Calculated properties

1. c-zirconia: SevenNet-l3i5 (machine-learned potential) structural energy difference relative to the Pbcn form 14.89 meV/atom